[PET-OMat-S (machine-learned potential)] WTi2O6 (P-31m), (10-10) surface, 4.3 Å film: specific surface energy = 1.49 J/m2
[TASK] ZrSnS4 (P21/m), sheet, 2 layers: electron affinity (EA) = 5.04 eV
[DFT-HSE06] Mg2Zn3SSe4 (Imm2), (010) surface, 8.1 Å film: calculated VBM–CBM gap = 3.14 eV
[MS0] Ta3RhPt2 (P4/mmm): volume = 15.6 Å³ per atom
[DFT (LDA)] Rh4Pd (Immm): D(E) averaged from about 0.4 eV below to about 0.4 eV above EF = 1.511 states/eV per atom
[r2SCAN+SOC] Zr3Pd2Zn (P4mm), In(Pd) (13-fold site), 1 in 8 (remark: doubtful: it includes the strain energy of another functional's geometry): substitution energy E_sub = 1.32 eV
[DFT-r2SCAN] CuIn (P63/mmc), Cd(In), 1 in 12 (remark: doubtful): substitution energy E_sub = -0.03 eV
[revTPSS] Cs2KMoBr6 (Fm-3m) (remark: doubtful): electron band mass = 1.85 m0
[DFT-r2SCAN] Al3In5P8 (C2/m): D(E) averaged from about 0.4 eV below to about 0.4 eV above EF = 0.221 states/eV per atom
[HISS] YNb2Fe2 (I4/mmm), neutral Nb-on-Fe antisite, 25-atom cell: D(E) averaged from about 0.4 eV below to about 0.4 eV above EF = 0.558 states/eV per atom
[DFT-PBEsol] Pb4SnS2Se3 (R-3m), (11-20) surface, 8.5 Å film: specific surface energy = 0.35 J/m2
[DFT-r2SCAN] Cu3Si (Pm-3m): ΔEf = -0.04 eV atom⁻¹; vs experiment: Cu3Si (phase not stated): formation enthalpy -13.6 kJ/mol